Calculated properties

compound  symmetry  case  method  result
Mg5Pb  R32  -  r2SCAN  density of electronic states g(E) within roughly 0.2 eV on either side of the Fermi level 0.402 states/eV per atom
TiSi  Cmmm  -1.5% biaxial strain in the (001) plane  PET-OMAD-S (machine-learned potential)  wavenumber of the lowest-lying optical phonon at the Brillouin zone centre (negative if imaginary) 194.0 cm⁻¹